Simulation summary

Ti4NbWAl6 (C2/m) | DFT-PBEsol (remark: without LO-TO splitting) | highest zone-center phonon 346 cm-1
CoSnCl2F4 (P-1) | DFT-PBEsol | longitudinal speed of sound in a polycrystal 3.601 km/s | transverse speed of sound in a polycrystal 2.168 km/s | elastic Debye temperature 274.5 K